{"formula": "ZrTi2Al2", "sg": "P4/mbm", "xc": "HSE06", "frequency of the lowest Γ-point optical mode (negative values denote imaginary frequencies) [1/cm]": 106.2}
{"formula": "Li2Na2ZrS3Se", "sg": "P1", "xc": "PET-OMat-S (machine-learned potential)", "frequency of the lowest Γ-point optical mode (negative values denote imaginary frequencies) [1/cm]": 45.99}
{"formula": "NiCu3In2", "sg": "P-3m1", "xc": "HSE06", "frequency of the lowest Γ-point optical mode (negative values denote imaginary frequencies) [1/cm]": 72.30}
{"formula": "ZrSn2S4Se2", "sg": "P3m1", "case": "-3% uniaxial strain parallel to [11-20]", "xc": "r2SCAN+D3(BJ)", "frequency of the lowest Γ-point optical mode (negative values denote imaginary frequencies) [1/cm]": 20.40}
{"formula": "ZrFe4Au", "sg": "F-43m", "case": "-1.5% equibiaxial strain in (001)", "xc": "PBEsol", "frequency of the lowest Γ-point optical mode (negative values denote imaginary frequencies) [1/cm]": 122.4}
{"formula": "Nb2CSi", "sg": "Pmm2", "xc": "PBEsol", "frequency of the lowest Γ-point optical mode (negative values denote imaginary frequencies) [1/cm]": 121.7}
{"formula": "SnSb2Se2Te2", "sg": "R3m", "xc": "rVV10", "frequency of the lowest Γ-point optical mode (negative values denote imaginary frequencies) [1/cm]": 26.92}
{"formula": "Sr2AuAs", "sg": "R3m", "xc": "PET-MAD-S 1.6 (machine-learned potential)", "frequency of the lowest Γ-point optical mode (negative values denote imaginary frequencies) [1/cm]": 57.69, "directionally averaged lattice thermal conductivity κL at room temperature [W m-1 K-1]": 1.131, "phonon thermal conductivity perpendicular to the c-axis at room temperature [W m-1 K-1]": 1.136, "c-axis κ_lat at room temperature [W m-1 K-1]": 1.121, "lattice thermal conductivity (κxx + κyy + κzz)/3 at room temperature with one isotope per element [W m-1 K-1]": 1.132}